| Formula | Symmetry | observed | Theory | Result |
|---|---|---|---|---|
| monoclinic NH4GaBP2O8(OH) | P2_1/c, #14 | - | r²SCAN | electron density of states mass 0.53 m_e; effective density of conduction states at 300 K 9.6e+18 per cm³; distance to the next conduction band 1.41 eV; hole mass 4.2 m_e; hole density of states mass 12 m_e; effective density of valence states at 300 K 1e+21 per cm³ |
| orthorhombic Zr2RhPd | Amm2, #38 | - | r²SCAN | states at the Fermi level per eV per atom of its element (Zr 4d) 1.04; states at the Fermi level per eV per atom of its element (Rh 4d) 0.28; states at the Fermi level per eV per atom of its element (Pd 4d) 0.13 |
| monoclinic Rb2InPuBr6 | P2_1/c, #14 | - | r2SCAN+U | volume 39 Å³ per atom |
| monoclinic SrGeRuO5 | C2/c, #15 | - | r2SCAN shifted to the HSE06 gap | calculated onset above band gap 0.32 eV; onset of direct absorption at 10 per μm 2.83 eV; direct absorption at 589 nm 0.045 per μm; efficiency of an ideal solar cell 0.5 μm thick by direct absorption 14.2 % |
| monoclinic NaAgGaCl5 | C2/c, #15 | - | HSE | calculated least direct gap 4.60 eV; calculated band gap with spin-orbit coupling 4.53 eV |
| orthorhombic Sr2MgRhO5 | Cmc2_1, #36 | - | HSE | calculated band gap 1.6 eV |
| RbSrI2Cl | P4/mmm | - | r2SCAN+rVV10 | distance to the next valence band 0.22 eV |
| Sc8CuAg2 | C2/m | - | r²SCAN | elastic constant (C46) 1.7 GPa |
| orthorhombic La5In2Ga | Pbam, #55 | - | r²SCAN | volume 32 Å³ per atom |
| monoclinic RbCuTeSe3 | P2_1/m, #11 | - | r2SCAN+rVV10 | volume 28 Å³ per atom |
| monoclinic Na2ScPuTe4 | P2/m, #10 | - | r2SCAN+rVV10 | distance to the next valence band of its spin 0.20 eV |
| monoclinic Sr3Ca2Ir | C2/c, #15 | - | r2SCAN+rVV10 | nearest neighbours (Ca–Ir) 2.74 Å; nearest neighbours (Sr–Ir) 2.95 Å |
| cubic PdZrF6 | Fm-3m, #225 | - | r²SCAN | electrons per atom (filled shells, Pd 4d) 8.2; band centre from the valence band top (filled shells, Pd 4d) -1.13 eV; electrons per atom (filled shells, Zr 4d) 1.5; band centre from the valence band top (filled shells, Zr 4d) -4.30 eV; electrons per atom (filled shells, F 2p) 5.6; band centre from the valence band top (filled shells, F 2p) -3.35 eV |
| hexagonal BaNb4O11 | P6_322, #182 | - | r2SCAN shifted to the HSE06 gap | refractive index at 589 nm (across c) 2.33; refractive index at 589 nm (along c) 2.43 |
| rhombohedral Sc3S2 | R-3c, #167 | - | r²SCAN | daylight through a 10 nm film 40 %; width of hyperbolic range 0.00 eV; mean interband ε2 from 800 to 2500 nm 24 |
| low-temperature LaIr2Si2 | - | - | r²SCAN | bulk modulus 156 GPa |
| Rb2Sr2NpO6 | C2/m | - | r²SCAN | sizes of spin moments (with spin-orbit coupling, Np) 0.95 μB; net spin moment (with spin-orbit coupling) 0.95 μB per formula unit |
| triclinic Er4(Te4O10)(SO4)4 | P-1, #2 | - | r²SCAN | electron effective mass 1.30 electron masses |
| Cr2Te2Se | R-3m | - | r2SCAN+rVV10 | shear modulus 23.3 GPa; Young's modulus 57.7 GPa; Poisson ratio 0.24; density 6.13 g/cm³; hydrostatic bulk modulus 32.0 GPa; universal anisotropy index 2.0 |
| orthorhombic Ca3Pd6Sn5 | Pmmn, #59 | - | r²SCAN | formation energy -0.7 eV per atom |
| cubic Nb3Al2C | P4_132, #213 | - | r²SCAN | unscreened plasma energy of free electrons 2.10 eV; lowest plasmon 19.12 eV; sunlight absorbed by an opaque piece 44 %; daylight through a 10 nm film 20 %; mean interband ε2 from 800 to 2500 nm 36 |
| tetragonal Cs2NpBr2Cl4 | I4/mmm, #139 | - | r2SCAN+rVV10 | nearest neighbours (Np–Cl) 2.60 Å; nearest neighbours (Np–Br) 2.76 Å; nearest neighbours (Cs–Cl) 3.77 Å |
| monoclinic Na3ScSb2Se6 | C2/m, #12 | - | r2SCAN+rVV10 | field gradient Vzz (Sc) 0.29 ×10²¹ V/m²; field gradient's asymmetry (Sc) 0.33; quadrupole coupling size (Sc) 1.54 MHz; highest NQR line (Sc) 0.327 MHz; field gradient Vzz (Sb) -0.33 ×10²¹ V/m²; field gradient's asymmetry (Sb) 0.65 |
| Cs3NdPm2S6 | C2/m | - | r2SCAN+rVV10 | electron density of states mass 1.2 m_e; effective density of conduction states at 300 K 3.3e+19 per cm³; distance to the next conduction band 0.53 eV; hole mass 1.1 m_e; hole density of states mass 2.0 m_e; effective density of valence states at 300 K 6.9e+19 per cm³ |
| orthorhombic BaNiHfS3 | Cmcm, #63 | - | r²SCAN | states at Fermi level with spin-orbit coupling 0.09 per eV per atom |
| monoclinic PuNbO4 | C2/c, #15 | density 8.29 g/cm³ (monoclinic) | r2SCAN+U | energy above hull 0.0 meV/atom; density 8.37 g/cm³ |
| GaAlTe2 | Pnma | - | r2SCAN+rVV10 | formation energy -0.3 eV per atom |
| monoclinic PdCu6Zn2 | C2/m, #12 | - | r²SCAN | width of hyperbolic range 0.00 eV; mean interband ε2 from 800 to 2500 nm 21 |
| ZrTiO4 | C2/m | - | r2SCAN + spin-orbit coupling | valence spin splitting 0.00 meV; valence spin splitting coefficient α 0.00 eV Å; conduction spin splitting 0.00 meV; conduction spin splitting coefficient α 0.00 eV Å |
| triclinic C10H17N3O6 | P-1, #2 | - | HSE | calculated least direct gap 1.88 eV; calculated band gap with spin-orbit coupling 1.88 eV |
| tetragonal SrPd2Zn9 | I4_1/amd, #141 | - | r²SCAN | colour CIELAB (L*) 87; colour CIELAB (a*) 1; colour CIELAB (b*) 8; colour CIELAB (C*) 8 |
| tetragonal Sr2Cu3GaGe4 | P-4m2, #115 | - | r²SCAN | wavelength (dip in reflectance) 620 nm; reflectance (dip in reflectance) 45 % |